DFT results

Hf3ZrB4N in Pmmm, (001) surface
functional: PBEsol
surface formation energy: 2.3 J/m^2

TlAuS(001) surface in P4_2/nmc
functional: r2SCAN
surface formation energy: 0.2 J/m^2

BeAl4Te7(110) surface in C2
functional: r2SCAN
surface formation energy: 0.4 J/m^2

WC-type RuB(10-11) surface
functional: r2SCAN
surface formation energy: 3.0 J/m^2

Ga3Si2As3(02-21) surface in R3m
functional: r2SCAN
remark: may be polar
surface formation energy: 0.9 J/m^2

BaHgSnP2 in Cc, (11-1) surface
functional: r2SCAN
remark: may be polar
surface formation energy: 0.6 J/m^2

Ni3Be2Si(10-11) surface in P-3m1, NSP calculation
functional: r2SCAN
surface formation energy: 2.2 J/m^2

Mg3Al3N5(10-11) surface in R3m
functional: r2SCAN
surface formation energy: 1.7 J/m^2